crystal  symmetry  functional  result
CaZn3(CO3)4  R32, rhombohedral  r2SCAN  single-crystal elastic constant C11 217 GPa; single-crystal elastic constant C12 137 GPa; single-crystal elastic constant C13 76.7 GPa; single-crystal elastic constant C33 142 GPa; single-crystal elastic constant C44 27.6 GPa; single-crystal elastic constant C14 12.1 GPa
ScTiAu6  Pmm2  r2SCAN  single-crystal elastic constant C44 56.7 GPa; single-crystal elastic constant C55 43.0 GPa; single-crystal elastic constant C66 32.5 GPa
Sc4PtCu2Ga  R-3m, rhombohedral  r2SCAN  ΔHf -0.67 eV per atom
Cu2ZnTe3  Cc, monoclinic  r2SCAN+rVV10  ρλ figure of merit along the worst transport axis 18.0 ×10⁻¹⁶ Ω m²
Ni3Ir2Ga3  Cmmm, orthorhombic  r2SCAN  Ni 3d contribution to N(EF) in states per eV per Ni atom 0.69; Ir 5d contribution to N(EF) in states per eV per Ir atom 0.54; Ga 4s contribution to N(EF) in states per eV per Ga atom 0.041; Ga 4p contribution to N(EF) in states per eV per Ga atom 0.13
CaY2Ni4Al2  C2/m, monoclinic  r2SCAN  single-crystal elastic constant C11 118 GPa; single-crystal elastic constant C12 64.3 GPa; single-crystal elastic constant C13 63.2 GPa; single-crystal elastic constant C22 153 GPa; single-crystal elastic constant C23 77.4 GPa; single-crystal elastic constant C33 144 GPa
Ni2FeSnO6  R3, rhombohedral  r2SCAN+U  magnetic moment per atom 0.20 μB/atom
Rb3HgZn2F9  P-3m1, trigonal  r2SCAN + spin-orbit coupling  spin-orbit-induced spin splitting in the valence band 0.00 meV; linear spin-splitting coefficient for holes 0.00 eV Å; conduction-band spin splitting 0.00 meV; k-linear conduction-band spin-splitting coefficient 0.00 eV Å
Ni3Pd4Cu2  C2/m, monoclinic  r2SCAN  principal component of the electric field gradient at the copper site -1.44 ×10²¹ V/m²; (Vxx − Vyy)/Vzz at the Cu site 0.19; Cu quadrupolar coupling constant CQ (absolute value) 7.67 MHz; highest zero-field quadrupole resonance frequency of the Cu nuclei 3.86 MHz
Li4FeTeO6  C2, monoclinic  r2SCAN+U  Nv at 300 K 6.4e+20 cm⁻³; spacing between the uppermost valence band and the next one of like spin 2.22 eV; magnitude of the VBM offset between spin channels 0.96 eV
ScIrSb  F-43m, cubic  r2SCAN  volume 20.9 Å³ per atom
Rb3Tl3AgCl8  C2/m, monoclinic  r2SCAN+rVV10  Neel temperature 2.6 K; magnetic ordering temperature in the mean-field approximation 3.9 K; Weiss temperature θW -4.2 K; spin-wave bandwidth 2.6 meV